First-principles data

Crystal & Space group & Functional & Density ρ [g cm⁻³] & Mean nearest-neighbour distance [angstrom] & a-axis length [angstrom] & c-axis length [angstrom] & Average Zn-site bond length (6 nearest neighbors) [angstrom] \\
\hline
Zn2SSe & P4/mmm & DFT-LDA & 6.035 & 2.550 & 3.607 & 5.114 & 2.553 \\